Simulation summary

With DFT-r2SCAN, we obtain for neutral H in an interstitial position in HfCo4Zn8 (No. 12) (26-site supercell) a maximum host-atom displacement Δr_max of 0.125 angstrom. With DFT-r2SCAN, we obtain for Al-site Si in InGaAlSb3 (No. 38) (1 of 4 replaced) a DOS within ~0.4 eV of EF of 0.344 states/eV per atom. With DFT-r2SCAN, we obtain for ordered Ba0.75Sr0.25O2 (No. 69) a theoretical electronic band gap of 2.39 eV. Calculations on Pd4Cu3Sn2 (No. 12) with BEEF-vdW yield a DOS within ~0.4 eV of EF of 0.334 states/eV per atom. With DFT-PBEsol, we obtain for VIr3 (No. 221) a DOS within ~0.4 eV of EF of 0.668 states/eV per atom. With vdW-DF-cx, we obtain for W substituting for Nb in SrNbIr (P4/nmm) (1 in 8) a DOS within ~0.4 eV of EF of 0.788 states/eV per atom. With DFT-r2SCAN, we obtain for a neutral missing Ba atom in Ba2MgPtO6 (No. 225) (30-site supercell) a DOS within ~0.4 eV of EF of 0.708 states/eV per atom. Calculations on a neutral Sb vacancy in Zr2Ni4GaSb (P-3m1) (32-atom cell, from the pure elements) with MACE-MPA-0 (machine-learned potential) yield a formation enthalpy of 3.12 eV. With DFT (LDA), we obtain for a neutral missing Ga atom in ordered In0.25Ga0.25Al0.5N (No. 121) (32-site supercell) a total spin magnetic moment of the cell of 3 μ_B and a maximum site-projected spin moment of 0.703 μ_B. With DFT-HSE06, we obtain for Ga substituting for Si (site 3 of 5) in Ge2Si5C (P3m1) (20% Ga) a DOS within ~0.4 eV of EF of 0.117 states/eV per atom. Calculations on TiTa2Nb2C4 (Cm) with DFT-HSE06 (remark: doubtful: it includes the strain energy of another functional's geometry) yield a formation energy referenced to the I4/m phases of TiNb4C4 and TiTa4C4 of -2.616 meV atom⁻¹. With DFT-r2SCAN, we obtain for the IrCu3(100) surface (No. 129) (film 5.4 angstroms in thickness) a nearest-neighbor distance averaged over all atoms of 2.475 angstrom, a film thickness measured between the outermost atomic centers of 4.579 angstrom and a shortest interatomic distance of 2.358 angstrom. With BEEF-vdW, we obtain for the CuAu2Te4(001) surface (No. 12) (film 12.1 angstroms in thickness) (remark: doubtful: it includes the strain energy of another functional's geometry) a γ_surf of 0.16 J m-2. Calculations on the WRh(101) surface (No. 123) (film 11.2 angstroms in thickness) with DFT (LDA) yield a work function φ of 5.16 eV. Calculations on the (110) surface of ZrPtIn (F-43m) (4.5 Å film) with SG4 yield a work function φ of 4.18 eV. With DFT-r2SCAN, we obtain for CuInSSe (No. 24) an a of 5.656 angstrom, a cell parameter along the b axis of 5.665 angstrom and a cell parameter along the c axis of 11.40 angstrom. Calculations on BaCuSn (No. 129) with DFT (LDA) (remark: doubtful: it includes the strain energy of another functional's geometry) yield an E_f of -0.39 eV per atom. With OFR2, we obtain for SrBaCdPbTe4 (P-1) (remark: doubtful: it includes the strain energy of another functional's geometry) an E_f of -1.08 eV per atom. With HISS, we obtain for the (11-20) surface of KLiPdCl6 (P312) (9.4 Å film) a theoretical lowest direct bandgap of 1.037 eV. With DFT (LDA), we obtain for Rb2CdCl2Br2 (No. 139) a Debye temperature from elastic wave velocities of 152.4 K. With vdW-DF3-opt2, we obtain for the WPd12(001) surface (No. 204) (film 3.7 angstroms in thickness) a work function φ of 5.10 eV. With optB88-vdW, we obtain for neutral vanadium on the W site (next to 5 V and 9 W) in V3W5 (No. 123) (V-rich limit, 32-atom supercell) (remark: doubtful: it includes the strain energy of another functional's geometry) a formation enthalpy of -0.16 eV. With optB88-vdW, we obtain for the (100) surface of Ta3Si (I-4) (10.2 Å film) a work function φ of 4.36 eV. Calculations on Cu substituting for Zn in RbNaZnS2 (C2/c) (1 in 6) with r2SCAN+D4 yield a substitution energy of 1.92 eV.